At the r2SCAN (our DFT code, on a learned potential's structure, lead ang: 30, transmission mesh ang: 130) level, variant 2 of the Ru (21-30) GB shows a RA product of 1.022 fΩ m².
At the r2SCAN (CP2K, on a learned potential's structure, transmission mesh ang: 180) level, the Σ3(112) GB in Mo with one vacancy at the large-volume site and one at the small-volume site, in a 4× supercell shows a RA product of 0.8812 fΩ m².